First-principles data

At the harmonic transition-state theory on r2SCAN+rVV10//rev-vdW-DF2 level, the reaction Mo((CH3)3CN)2(N(CH3)2)2* → Mo((CH3)3CN)(N(CH3)2)2* + (CH3)3CN* on Mo(110) (remark: the same calculation in rev-vdW-DF2 missed its lab check on barriers) shows a base-10 logarithm of the forward reaction rate constant in s⁻¹ at 200 °C of 8.8, a base-10 logarithm of the forward reaction rate constant in s⁻¹ at 300 °C of 9.6, a base-10 logarithm of the forward reaction rate constant in s⁻¹ at 400 °C of 10.3, a log10 of the reverse rate constant in s⁻¹ at 300 °C, per site at unit coverages of -7.7 and a log10 of the reactive uptake coefficient per gas-surface collision at T = 300 °C of 0.0. According to harmonic transition-state theory on r2SCAN+rVV10//rev-vdW-DF2, acac_ad + NH3_ad → Hacac_ad + NH2_ad on the (211) surface of Rh (Hacac: acetylacetone (enol), acac: acetylacetonate) (remark: the same calculation in rev-vdW-DF2 missed its lab check on barriers; a lower minimum lies just before the saddle; the slab's lower magnetic state isn't used) has a log10 of the forward rate constant in s⁻¹ at 200 °C, per site at unit coverages of 2.3, a log10 of the forward rate constant in s⁻¹ at 300 °C, per site at unit coverages of 3.8 and a log10 of the forward rate constant in s⁻¹ at 400 °C, per site at unit coverages of 4.9. At the harmonic transition-state theory on optB88-vdW//rev-vdW-DF2 level, the reaction Co(tmeda)Cl* → Co(tmeda)* + Cl* on Al/Co-terminated CoAl(110) (tmeda: tetramethylethylenediamine) (remark: the same calculation in rev-vdW-DF2 missed its lab check on barriers; the program warned about an electronic state) shows a base-10 logarithm of the forward reaction rate constant in s⁻¹ at 200 °C of 12.4, a base-10 logarithm of the forward reaction rate constant in s⁻¹ at 300 °C of 12.5, a base-10 logarithm of the forward reaction rate constant in s⁻¹ at 400 °C of 12.5 and a log10 of the reverse rate constant in s⁻¹ at 300 °C, per site at unit coverages of 6.4. At the harmonic transition-state theory on rev-vdW-DF2 level, the reaction C2H5* → CH3CH* + H* on Si-terminated C49-TiSi2(021) (axes a < c < b) (remark: this method missed its lab check on barriers) shows a base-10 logarithm of the forward reaction rate constant in s⁻¹ at 200 °C of 4.2, a base-10 logarithm of the forward reaction rate constant in s⁻¹ at 300 °C of 5.7, a base-10 logarithm of the forward reaction rate constant in s⁻¹ at 400 °C of 6.8 and a log10 of the reverse rate constant in s⁻¹ at 300 °C, per site at unit coverages of 8.9. At the harmonic transition-state theory on rev-vdW-DF2 level, the reaction AlHI* → AlI* + H* on Al/Rh-terminated RhAl(110) (remark: this method missed its lab check on barriers; a bond is so stretched that an adsorbate may be little more than its pieces) shows a base-10 logarithm of the forward reaction rate constant in s⁻¹ at 200 °C of 13.0, a base-10 logarithm of the forward reaction rate constant in s⁻¹ at 300 °C of 13.1 and a base-10 logarithm of the forward reaction rate constant in s⁻¹ at 400 °C of 13.1. According to harmonic transition-state theory on optB88-vdW//rev-vdW-DF2, the surface reaction CH2CHCHC* → CHCHCHC* + H* on the Al-terminated γ-TiAl(110) surface (remark: the same calculation in rev-vdW-DF2 missed its lab check on barriers) has a base-10 logarithm of the forward reaction rate constant in s⁻¹ at 200 °C of 7.8, a base-10 logarithm of the forward reaction rate constant in s⁻¹ at 300 °C of 8.7, a base-10 logarithm of the forward reaction rate constant in s⁻¹ at 400 °C of 9.3 and a log10 of the reverse rate constant in s⁻¹ at 300 °C, per site at unit coverages of 1.8. According to harmonic transition-state theory on rev-vdW-DF2, Ti(CH3)(ads) → Ti(CH2)(ads) + H(ads) on Al-terminated Al3Ti(110) (remark: this method missed its lab check on barriers; the barrier may be too low, as DFT didn't follow the whole path) has a base-10 logarithm of the forward reaction rate constant in s⁻¹ at 200 °C of 5.8, a base-10 logarithm of the forward reaction rate constant in s⁻¹ at 300 °C of 7.0 and a base-10 logarithm of the forward reaction rate constant in s⁻¹ at 400 °C of 7.8. According to harmonic transition-state theory on optB88-vdW//rev-vdW-DF2, the surface reaction CH3Br(a) → CH3(a) + Br(a) on the Si termination of hexagonal MoSi2(10-11) (remark: the same calculation in rev-vdW-DF2 missed its lab check on barriers) has a base-10 logarithm of the forward reaction rate constant in s⁻¹ at 200 °C of 3.9, a base-10 logarithm of the forward reaction rate constant in s⁻¹ at 300 °C of 5.2, a base-10 logarithm of the forward reaction rate constant in s⁻¹ at 400 °C of 6.2 and a log10 of the reactive uptake coefficient per gas-surface collision at T = 300 °C of -5.7.